Calculated properties

Compound, Space group, Case, Theory, Sn IS vs. CaSnO3 or SnO2 [mm/s], Nuclear quadrupole splitting of Sn [mm/s], Principal component of the electric field gradient at the tin site [×10²¹ V/m²], EFG asymmetry parameter η at the Sn site
SrIr4SnP2 (strontium iridium tin phosphide), P4/mmm, recoil-free γ-ray resonance absorption by tin-119, DFT-r2SCAN, 1.20, 0.25, -3.05, 0.00